DFT results

We ran HSE on a film with its surfaces parallel to the (010) planes of Co2Ge3 (about 10 Å thick, with Al for the outermost Ge) and found that its computed band gap E_g is 0.00 eV.

We ran PET-OMat-S (machine-learned potential) on Cr2CuC [Pmmn, No. 59] and found that its volume per atom is 10.8 Å3/atom.

When the (110) surface of Sc2In3 [P4/m] (10.0 Å film) is calculated with GGA-PBEsol, the E_vac − E_F is 3.54 eV.

When a S dopant on an I site (4-fold site) in barium iodide [P31m, No. 157] (1 in 18) is calculated with GGA-PBEsol, the net spin magnetization integrated over the cell is 1 μ_B and the max. atomic spin moment m_s is 0.291 μ_B.